According to PBEsol on HSE06 geometries, a defect pair of interstitial F and Nb substituting for Hf in monoclinic HfO2 (charge -2, spin 1, about C1 symmetry, nucleus: Hf with 7 O at 2.07 to 2.23 Å, 3.47 Å from the atom with the most spin) (remark: hardly checked against measurements for such a metal; the isotropic part lacks core polarization) has a ¹⁷⁷Hf Fermi contact hyperfine interaction of 7.38 MHz and a ¹⁷⁷Hf anisotropic hyperfine parameter b (A∥ = a + 2b) of 0.26 MHz.